crystal  symmetry  system  theory  remark  result
Ti₃InS₆  R3̄  Ni_In, 1/4 substitution  PBEsol  -  density of states within about 0.4 eV of the Fermi level 0.499 states/eV per atom
LiLaRhSi₂  F222  -  HSE03  -  density of states within about 0.4 eV of the Fermi level 0.471 states/eV per atom
FeCo₃Ni₈  P3̄1m  -  LDA  -  density of states within about 0.4 eV of the Fermi level 1.258 states/eV per atom; spin polarisation near the Fermi level -54.97 %; largest spin moment on one atom 2.599 μB
Zr3IrN  Cmcm  neutral Zr vacancy (15-fold site), 30-atom cell  PBEsol  -  density of states within about 0.4 eV of the Fermi level 0.689 states/eV per atom
FeMn₂CoNi₈  P3̄1m  -  r2SCAN  -  density of states within about 0.4 eV of the Fermi level 0.812 states/eV per atom; spin polarisation near the Fermi level -58.83 %; shear modulus (Hill average) 77.40 GPa; Young's modulus (Hill average) 204.0 GPa; elastic constant C11 299.5 GPa; elastic constant C12 151.2 GPa
HfNbMo₂N₄  P3m1  Ta_Nb, 1/4 substitution  r2SCAN+SOC  -  density of states within about 0.4 eV of the Fermi level 0.490 states/eV per atom
PtSbSe  P3m1  -  TM  -  density of states within about 0.4 eV of the Fermi level 0.439 states/eV per atom
CrMn2Si  P4/mmm  neutral Cr vacancy, 32-atom cell  r2SCAN  doubtful: the cells may be in different spin or electronic states, so their differences needn't come from the stated change  density of states within about 0.4 eV of the Fermi level 0.618 states/eV per atom; net spin moment of the cell 5.065 μB
Nb₃Te  Pm3̄n  Na_Nb, 1/24 substitution  r2SCAN  -  density of states within about 0.4 eV of the Fermi level 0.541 states/eV per atom
Y₃Si₄  Cmcm  Ga_Si (next to 3 Si and 6 Y), x_Ga = 12.5%  LDA  -  density of states within about 0.4 eV of the Fermi level 0.467 states/eV per atom
Hf₂InN  R3̄m  -  HSE06  -  density of states within about 0.4 eV of the Fermi level 0.312 states/eV per atom
Fe3Co4  I4/mmm  -  MS-B86bl  -  density of states within about 0.4 eV of the Fermi level 0.475 states/eV per atom; spin polarisation near the Fermi level -39.84 %; largest spin moment on one atom 2.921 μB
Nb₆WZn  I4/mmm  -  rev-vdW-DF2  -  density of states within about 0.4 eV of the Fermi level 1.001 states/eV per atom
A15 V₃Ge  -  Cr_V, 1/24 substitution  HSE06  -  density of states within about 0.4 eV of the Fermi level 0.836 states/eV per atom
Cu₂GeTe₃  Cc  V_Te× (site 3 of 3), 36-atom simulation cell  HSE06  -  density of states within about 0.4 eV of the Fermi level 0.058 states/eV per atom
HfZr₂Ga₂  P4/mbm  -  r2SCAN  -  density of states within about 0.4 eV of the Fermi level 0.966 states/eV per atom
HfSnS₂Te₂  P3m1  Cl_Te (site 4 of 4), 1/12 substitution  HSE06+D3(BJ)  -  density of states within about 0.4 eV of the Fermi level 0.241 states/eV per atom
VIr₂Al₈  Immm  Si_Al (next to 7 Al, 3 Ir and 1 V), 1/32 substitution  r2SCAN  -  density of states within about 0.4 eV of the Fermi level 0.173 states/eV per atom
MnTi₃C₂As₂  P3m1  Asᵢ×, 32-atom simulation cell  r2SCAN  -  density of states within about 0.4 eV of the Fermi level 0.402 states/eV per atom; spin polarisation near the Fermi level 6.87 %; net spin moment of the cell 7.599 μB; largest spin moment on one atom 2.553 μB
La₂ZnIn  P4/mmm  V_In×, 32-atom simulation cell  vdW-DF3-opt1  -  density of states within about 0.4 eV of the Fermi level 0.955 states/eV per atom
Sc₂Ru₃Ni  R3̄m  Oᵢ×, 24-atom simulation cell  HSE06  -  density of states within about 0.4 eV of the Fermi level 0.492 states/eV per atom
VMoMnFeAl  R3m  Ga substituting for Al, 1 in 7  optB88-vdW  -  density of states within about 0.4 eV of the Fermi level 0.671 states/eV per atom
Al4BN2As3  Cm  -  HSE06  -  density of states within about 0.4 eV of the Fermi level 0.090 states/eV per atom
La₂Ru₂Zn  C2/m  Znᵢ×, 30-atom simulation cell  PBEsol  -  density of states within about 0.4 eV of the Fermi level 0.691 states/eV per atom